Computed values

- β-silicon nitride (space group P6₃/m, hexagonal), P substitutional on Si paired with a Ti substitutional on Si, charge -2, spin 1/2, about C1 symmetry, nucleus: P with 3 N at 1.66 to 1.77 Å, part of the defect, 3.25 Å from the atom with the most spin: r2SCAN on HSE06 geometries site spin magnetisation (Voronoi-cell integration) 0.015 electrons
- Si (silicon), substitutional Bi dopant paired with an interstitial Ni atom, net magnetization 0 μB (q = +1), 1 μB (q = 0): DD-r2SCAN (remark: the pair isn't bound at some charges) configuration coordinate displacement ΔQ for the +1/0 transition 0.57 amu^½ Å, largest atomic displacement between the +1 and 0 charge states 0.05 angstrom
- ordered Hf₀.₅Zr₀.₅O₂ (space group Pc, monoclinic), Ga substitutional on Hf paired with a Ta substitutional on Hf, polar orthorhombic phase, Hf and Zr in alternate (001) planes, charge +1, spin 1/2, about C1 symmetry, nucleus: Zr with 7 O at 2.01 to 2.35 Å, 2.35 Å from the atom with the most spin: PBEsol on HSE06 geometries (remark: a lower, rearranged state exists; the isotropic part is numerically unsure by about 3 MHz; the isotropic part lacks core polarization) isotropic component of the ⁹¹Zr hyperfine tensor 3.42 MHz
- single Ni atom adsorbed at the B step edge (triangular microfacet) of Ru(0001): PBEsol (remark: the same calculation in r2SCAN+rVV10 missed its lab check on barriers) diffusion barrier for hops on the terrace above the step 0.303 eV, energy barrier for hops parallel to the step, at its lower edge 0.520 eV, Ea for step descent by hopping (initial state at the upper step edge) 0.565 eV, Ehrlich–Schwoebel barrier for hopping (step-descent saddle energy minus terrace saddle energy) 0.383 eV, push-out barrier for step descent, from the upper edge 1.006 eV, Ehrlich–Schwoebel barrier for exchange (step-descent saddle energy minus terrace saddle energy) 0.825 eV
- amorphous In-Zn-O with In:Zn = 1:5, Zn atom (bonded to 4 O; 2.53 Å from the defect) at an O vacancy holding two H (charge +2; as one H on metal and a hydroxyl; the missing O was bonded to 4 Zn; nearest metals Zn at 1.9 Å, Zn at 2.0 Å, Zn at 2.2 Å, Zn at 2.4 Å and Zn at 2.7 Å): r²SCAN (remark: not checked against measurements; a learned potential made the glass; without the cell's charged background, about 0.2 eV higher per unit of positive charge; with the core hole its sign may differ) Zn 1s XPS binding energy shift (initial-state approximation) referenced to the mean of all Zn sites in the defect-free film -0.40 eV, initial-state ΔBE(Zn 1s) vs. the same atom without the defect -0.12 eV
- hydroxylated monoclinic HfO2(-111), with 2.3 terminal OH and 2.3 bridging OH per nm², reaction O-Zr(C5H5)(NMe2)2* + H2O → O-Zr(C5H5)(NMe2)(OH)* + HNMe2 (co-reactant's ligand exchange; following O-H* + ZrCp(NMe2)3 → O-Zr(C5H5)(NMe2)2* + HNMe2; the grafted Zr is bonded to two O of the surface), 1.31 nm² cell: r2SCAN+rVV10 (remark: not checked against measurements) adsorption energy of the reactant before it reacts (negative values mean binding) -1.35 eV, reaction energy ΔE, separated reactants → separated products -1.05 eV, energy change from separated reactants to products still adsorbed on the surface -0.08 eV
- water-induced Si–H scission in the Si model cluster SiH(SiH₃)F-H under aqueous conditions, model with 3 extra explicit waters, reacting associatively in pure water: ωB97M-V/C-PCM//B3LYP-D4 (remark: this method missed its lab check) G_rel of the reactant complex (RC) at 25 °C, with the infinitely separated reactants set to zero 18.0 kJ/mol, Gibbs free energy of the intermediate (adduct) relative to the separated reactants at 25 °C 75.3 kJ/mol, Gibbs free energy of TS2 (Si–H bond cleavage with H transfer) relative to the separated reactants at 25 °C 78.7 kJ/mol, ΔG of the product complex vs. separated reactants (25 °C) -68.4 kJ/mol
- O-site N near the a-SiO₂/a-InGaZnO₄ interface, at a depth of 1.3 Å in amorphous InGaZnO₄ from interface 1: TASK (remark: one site in one model; a metastable level in HSE06; the glass itself may hold the carrier; includes a wider rearrangement of the stack; a lower state of another sort isn't counted; an unsure charge correction; the same calculation in HSE06 missed its lab check) +5/+4 CTL referenced to the VBM of amorphous InGaZnO₄ 0.84 eV